First-principles data

compound & space group & method & result \\
\hline
AlGaZnTe$_3$Se & No. 1 & r2SCAN+rVV10 & elastic constant (C24) 3.2 GPa; elastic constant (C25) 0.4 GPa; elastic constant (C26) 2.9 GPa; elastic constant (C34) 2.9 GPa; elastic constant (C35) -3.6 GPa; elastic constant (C36) 0.0 GPa \\
Mo$_3$VNb$_4$ & No. 47 & r2SCAN meta-GGA & bulk modulus 196 GPa \\
Al$_2$IrTa & No. 123 & r2SCAN meta-GGA & calculated band gap 0.0 eV \\
SnPdSb & No. 216 & r2SCAN meta-GGA & reflectance (450 nm) 60 %; reflectance (550 nm) 67 %; reflectance (633 nm) 66 %; reflectance (650 nm) 64 % \\